Calculated properties

compound, functional, remark, out-of-plane electronic dielectric constant of the film
"Si (001) covered by epitaxial BaO, with 6 added O atoms", r2SCAN+rVV10, not checked against measurements, 3.94
Ru (101̄0) covered by monoclinic Al₂O₃ (100), r2SCAN+rVV10, this method missed its lab check, 3.02
Nb (110) covered by Lu₂O₃ (110), r2SCAN+rVV10, this method missed its lab check, 3.95
Si (111) covered by CaF₂, r2SCAN+rVV10, not checked against measurements, 2.21